magnesium lanthanum silver silicide (MgLaAgSi$_2$) (I-4m2, tetragonal), (100) slab, 4.2 Å thick film by DFT-LDA (remark: doubtful: it includes the strain energy of another functional's geometry) -> specific surface energy 1.3 J/m^2
lead ruthenium bismuth oxide (Pb$_2$RuBiO$_6$) (P2$_1$/c, monoclinic), (001) slab, 16.6 Å thick film by DFT (PBEsol) (remark: not the ground state) -> specific surface energy 0.6 J/m^2
V (Im-3m), (111) surface, 3.4 Å film by MEAM (force field) -> specific surface energy 2.6 J/m^2; vs expt.: V (bcc, Im-3m): mean surface energy 2.5 J/m²
Ta$_5$Sn intermetallic (Cmmm, orthorhombic), (010) slab, 20.5 Å thick film by rev-vdW-DF2 (remark: doubtful: it includes the strain energy of another functional's geometry) -> specific surface energy 3.2 J/m^2
FeCo3Ge (Cmcm), (110) surface, 7.6 Å film by HSE06 hybrid DFT (remark: doubtful: it includes the strain energy of another functional's geometry) -> specific surface energy 2.0 J/m^2
(100)-oriented MgSeO$_4$ surface (I-4, tetragonal), 8.1 Å thick film by DFT-LDA -> specific surface energy 0.3 J/m^2
magnesium zinc oxide (MgZnO$_2$) (Pmma, orthorhombic), (100) slab, 6.4 Å thick film by r²SCAN+D4 -> specific surface energy 1.1 J/m^2
TiAl$_5$ intermetallic (Cmmm, orthorhombic), (100) slab, 7.9 Å thick film by PET-OMAD-S (machine-learned potential) -> specific surface energy 1.4 J/m^2
TaPd$_8$ intermetallic (I4/mmm, tetragonal), (100) slab, 12.4 Å thick film by DFT (PBEsol) -> specific surface energy 2.1 J/m^2
calcium palladium indium germanide (Ca$_3$PdIn$_3$Ge$_2$) (P-62m, hexagonal), (10-10) slab, 18.9 Å thick film by PET-OMat-S (machine-learned potential) -> specific surface energy 0.8 J/m^2
Ca$_2$Ag intermetallic (Pnma, orthorhombic), (110) slab, 5.3 Å thick film by DFT (PBEsol) -> specific surface energy 0.6 J/m^2
MgIr$_4$ intermetallic (I4/m, tetragonal), (110) slab, 4.3 Å thick film by DFT-LDA (remark: doubtful: it includes the strain energy of another functional's geometry) -> specific surface energy 3.5 J/m^2